First-principles data

Task: estimate the ωB97X-D3(BJ) result for gaseous Ir(MeCp)(CO)2⁻ (doublet, anion of: dicarbonyl(methylcyclopentadienyl)iridium).
Answer: zero-point energy 3.420 eV

Q: What does ωB97X-D3(BJ) give for gaseous Zn(nPr)⁺ (singlet, cation of: propylzinc)?
A: The zero-point energy is 2.541 eV.